formula; symmetry; system; method; remark; isotropic ²⁹Si hyperfine coupling a [MHz]; axial ²⁹Si hyperfine coupling b (A∥ = a + 2b) [MHz]
4H-silicon carbide; -; vacancy–scandium defect pair (Vac(C)–Sc(Si)), 4H polytype, charge -2, spin 1/2, on the hexagonal site of C and the quasi-cubic site of Si, about Cs symmetry, nucleus: Si with 3 C at 1.90 to 1.95 Å, 2.73 Å from the atom with the most spin, mean of 2 alike; PBEsol on HSE06 geometries; the isotropic part lacks core polarization; -235; -22.3
diamond cubic Si; Fd-3m; Ga on Si's site next to Te on Si's site, charge 0, spin 1/2, about C3v symmetry, nucleus: Si with 3 Si at 2.33 to 2.34 Å and 1 Te at 2.62 Å, with the most spin, mean of 3 alike; HSE06; "the cell is far too small for this state; sensitive to the k-mesh; the isotropic part lacks core polarization"; -9.34; -7.88